DFT results

We ran DFT-r2SCAN on Hf3 Pb2 Rh2 (I4/mmm, no. 139) (remark: the magnetic order is undecided) and found that its largest atom-resolved magnetic moment is 0.07 Bohr magnetons, its spontaneous magnetization is 0.02 T, its magnitude of the spin polarization at the Fermi level is 19 % and its ferromagnetic stabilization energy relative to the lowest competing magnetic order is 1.5 meV per magnetic atom.

We ran DFT-HSE06 on Ba1 K1 O6 Ta1 Zr1 (P4/nmm, no. 129) and found that its calculated VBM–CBM gap is 4.21 eV.